Calculated properties

When VMoCl<sub>6</sub> in F222 is calculated with a test of r2SCAN+U+rVV10's magnetic order (no splitting calculated), the average altermagnetic spin splitting (HSE06) is 0.000 eV.

When VF<sub>2</sub> in Pbca is calculated with a test of r2SCAN+U+rVV10's magnetic order (no splitting calculated), the average altermagnetic spin splitting (HSE06) is 0.000 eV.

When MnFeO<sub>2</sub>(OH)<sub>2</sub> in Pmn2<sub>1</sub> is calculated with a study of an altermagnet's splitting in HSE06 (with r2SCAN's k-mesh correction), the average altermagnetic spin splitting (HSE06) is 0.005 eV.

We ran a study of an altermagnet's splitting in HSE06 (with r2SCAN+U's k-mesh correction) on Mn<sub>2</sub>SnCl<sub>6</sub> in Pnnm and found that its average altermagnetic spin splitting (HSE06) is 0.059 eV.